{"compound": "α-cristobalite SiO2(101) with a single-silanol density of 4.9 nm⁻²", "system": "band of the Hf-O stretch of O bonded to Hf and Si (mixed with the symmetric Si-Cl stretch of Cl bonded to Si; skeletal bend at Si bonded to three Cl and O; one mode per cell) at the reacting site after the step Hf-O-H* + SiCl4 → Hf-O-SiCl3* + HCl (earlier: HfCl4 binds at O-H and loses Cl as HCl, then H2O replaces the grafted group's Cl with OH, releasing HCl (three times)), computational cell 1.6 nm² in area", "method": "PBEsol", "remark": "not checked against measurements; another conformer than in r2SCAN+rVV10; a dipole slope is far from the other methods'; the product may have lower forms", "IR band intensity per simulation cell (electric field along the surface normal) [km/mol]": 0.2}